Computed values

Compound; Space group; Case; Theory; Remark; Log10 of the vacancies per host atom needed to trap half of the N (100 °C); Log10 of the vacancies per host atom needed to trap half of the N (400 °C); Log10 of the vacancies per host atom needed to trap half of the N (800 °C)
hexagonal hafnium boride HfB2; P6/mmm; V_Hf–N complex; RPBE on rescaled r2SCAN geometries; not checked against measurements; -15.7; -9.1; -6.0